First-principles data

| formula | theory | E_hull (compound itself excluded from the hull) [meV atom⁻¹] |
|---|---|---|
| β-selenium(IV) oxide | r2SCAN+rVV10 | -194 |